DFT results

Ga2Fe in Pmmm, no. 47; r2SCAN; total magnetic moment per atom: 0.00 Bohr magnetons per atom
HfPt2S5Se in P3m1; LAK (remark: doubtful: it includes the strain energy of another functional's geometry); E_form: -0.85 eV/atom